| Crystal | Space group | System | Functional | Remark | Surface energy per unit area [J m-2] |
|---|---|---|---|---|---|
| Co-Pt compound Co3Pt | Pm-3m, cubic | (111) surface | r²SCAN | - | 2.06 |
| lanthanum vanadium oxide (LaVO3) | Pnma, orthorhombic | (111) surface | r2SCAN+U+rVV10 | - | 1.53 |
| yttrium iridium boride (Y2Ir6B) | Fm-3m, cubic | (111) surface | r²SCAN | - | 2.25 |
| Mn-Fe-Al compound Mn2Fe3Al3 | Cm, monoclinic | (010) surface | r²SCAN | - | 1.88 |
| Zr3GeC | Cmcm | (130) surface | r²SCAN | - | 1.73 |
| radium fluoride (RaF2) | Fm-3m, cubic | (110) surface | r²SCAN | - | 0.41 |
| ordered Cd0.5Zn0.5S (112) surface | P-4m2, tetragonal | - | r²SCAN | - | 0.48 |
| PN9S (11-1) surface | P21/c, monoclinic | - | r2SCAN+rVV10 | - | 0.12 |
| lithium scandium telluride (LiScTe2) | P-3m1, trigonal | (10-12) surface | r²SCAN | - | 0.37 |
| orthorhombic ZnSiN2 (210) surface | Pna21, orthorhombic | - | r2SCAN+rVV10 | may be polar | 2.56 |
| strontium cobalt ruthenium oxide (SrCoRuO5) | C2/c, monoclinic | (11-2) surface | r²SCAN | perhaps lowered by a distortion | 0.87 |
| copper niobium oxide (Cu3Nb2O8) | P-1, triclinic | (010) surface | r²SCAN | - | 0.89 |
| dysprosium cobalt germanide (DyCo2Ge2) | I4/mmm, tetragonal | (001) surface | r²SCAN | - | 1.45 |
| LiWRu2 | Fm-3m | (110) surface | r²SCAN | - | 2.56 |
| Ga3GeCN3 (010) surface | Pm, monoclinic | - | r²SCAN | - | 2.15 |
| bismuth copper oxide (BiCu2O4) | I41/a, tetragonal | (211) surface | r2SCAN+rVV10 | - | 1.02 |
| Bi4As3Se (100) surface | Pm, monoclinic | - | r2SCAN+rVV10 | - | 0.39 |
| magnesium aluminum sulfide (MgAl2S4) | Imma, orthorhombic | (001) surface | r²SCAN | - | 0.38 |
| K-phase YSiO2N (010) surface | C2/c, monoclinic | - | r²SCAN | - | 1.59 |
| barium copper arsenide (BaCuAs2) | Cmcm, orthorhombic | (151) surface | r2SCAN+rVV10 | - | 0.73 |
| yttrium rhodium germanide (Y2Rh3Ge) | R-3m, rhombohedral | (20-25) surface | r²SCAN | - | 1.59 |
| CuC6O4N6H4 | P21/c | (011) surface | r2SCAN+rVV10 | - | 0.21 |
| Fe8Co2Ga | C2/m | (112) surface | r²SCAN | - | 2.37 |
| zirconium oxide (Zr2O) | P-31m, trigonal | (11-21) surface | r²SCAN | - | 1.71 |